Computed values

Q: What does DFT (LDA) give for YInO2 [R-3m]?
A: The lowest optical phonon at the zone centre (negative if imaginary) is 48.36 cm⁻¹.

Q: What does DFT (r2SCAN) give for AlIn3As4 [R3m] (+0.8% uniaxial deformation along [11-20])?
A: The lowest optical phonon at the zone centre (negative if imaginary) is 38.18 cm⁻¹.

Task: estimate the DFT (PBEsol) result for Ag4Mg2Sr5Ba [I4/mmm].
Answer: lowest optical phonon at the zone centre (negative if imaginary) 40.58 cm⁻¹

Task: estimate the r2SCAN+D3(BJ) result for chlorogermane [Cmc2_1] (pressurized to 6 GPa).
Answer: lowest optical phonon at the zone centre (negative if imaginary) 65.86 cm⁻¹

Task: estimate the DFT (PBEsol) result for K3TaSeTe3 [R3m] (+2.4% uniaxial strain along [1-100]).
Answer: lowest optical phonon at the zone centre (negative if imaginary) 43.87 cm⁻¹

Task: estimate the DFT (r2SCAN) result for ZnHg2Cd2Se5 [R3m].
Answer: lowest optical phonon at the zone centre (negative if imaginary) 17.31 cm⁻¹

Q: What does HSE12s give for ZnIr2Zr [P4/mmm] (+1.5% biaxial strain in (110), no Poisson relaxation)?
A: The lowest optical phonon at the zone centre (negative if imaginary) is 128.2 cm⁻¹.

Q: What does PET-OMat-S (machine-learned potential) give for In5GaAs2Bi4 [C2]?
A: The lowest optical phonon at the zone centre (negative if imaginary) is 25.20 cm⁻¹.